DFT results

When tetragonal (P42/nmc) HfO2 co-doped with 3.12 at.% Ca and 3.12 at.% W (cation basis) (stress-free, one quasi-random Hf30CaWO64 cell) is calculated with r2SCAN+rVV10, the Ca effective coordination number is 7.6, the average bond distance of Ca to its bonded neighbors is 2.338 angstrom, the Hf effective coordination number is 6.6, the average bond distance of Hf to its bonded neighbors is 2.135 angstrom, the W effective coordination number is 4.4 and the average bond distance of W to its bonded neighbors is 1.847 angstrom.